With r²SCAN, we obtain for RhIr2Pt4 (R-3m) a density of 20.38 g/cm³, an energy above competing phases of 30 meV/atom, a cohesive energy of 6.02 eV/atom and a states at Fermi level of 1.30 per eV per atom. Calculations on CaZrGe (P4/nmm) with GGA-PBEsol yield a density of 4.72 g/cm³, an energy above competing phases of 154 meV/atom and a states at Fermi level of 1.27 per eV per atom. With r²SCAN, we obtain for Al2N (R3m) a density of 2.92 g/cm³, a cohesive energy of 4.99 eV/atom and a states at Fermi level of 0.118 per eV per atom. Calculations on InAl2Sb3 (Cc) with r2SCAN+rVV10 yield a density of 4.80 g/cm³, an energy above competing phases of 1 meV/atom and a cohesive energy of 3.31 eV/atom.